First-principles data

According to mBEEF, Mn substituting for Sn in Sr3Sn2O7 (space group Cmcm) (1 in 8) has a net magnetic moment of the simulation cell (spin only) of 3 μB and a maximum atom-resolved spin moment of 2.809 μB. According to TM, a film, in (100) orientation, of MoCo2Pt (thickness ≈ 7 Å, Ni substituted for the outermost Co) has a vacuum work function of 4.96 eV. According to DFT-PBEsol, a neutral Ba monovacancy (VBa) (9-fold site) in Ba3InSe4Cl (space group I4/mcm, No. 140) (vs. pure elements, 36 atoms/cell) has a defect formation energy of 6.19 eV. At the AM05 level, Ba3AgSb2O9 (space group P-3m1, No. 164) (remark: doubtful: a missing or small moment may come from starting with too little spin, or none) shows an average DOS within approximately ±0.4 eV of the Fermi level of 0.219 states/eV per atom. At the hybrid DFT (HSE06) level, K2MoO2S2 (space group C2/c, No. 15) shows an atomic volume of 24.5 A^3/atom. At the DFT (LDA) level, the (010) surface of Mo2RuTe4 (space group P-1, No. 2) (thickness t = 13.9 Å) shows a CBM depth below vacuum of 4.62 eV. According to DFT-PBEsol, a (110) film of Ta4WRu (about 9 Å thick, with Os for the outermost Ru) has an average DOS within approximately ±0.2 eV of the Fermi level of 0.761 states/eV per atom. According to r²SCAN-L, BC2V6 (space group R-3, No. 148) has an average DOS within approximately ±0.4 eV of the Fermi level of 0.716 states/eV per atom and a mixing energy relative to CV2 and BV2 in the P-3m1 structure of 2.229 meV per atom. According to r²SCAN+D3(BJ)-ATM+SOC, pyrite-type PdSe2 has an average DOS within approximately ±0.4 eV of the Fermi level of 0.555 states/eV per atom. At the LDA (VWN) level, HfTa (space group Pm-3m, No. 221) shows an average DOS within approximately ±0.4 eV of the Fermi level of 1.692 states/eV per atom. At the DFT-PBEsol level, Ge replacing Sb (GeSb) in Hf3Ti7Ga3Sb3 (space group P-62m, No. 189) (site fraction 1/6) shows an average DOS within approximately ±0.4 eV of the Fermi level of 0.739 states/eV per atom. According to SevenNet-l3i5 (machine-learned potential), Nb6Ru7 (space group R-3m, No. 166) has an atomic volume of 16.0 A^3/atom.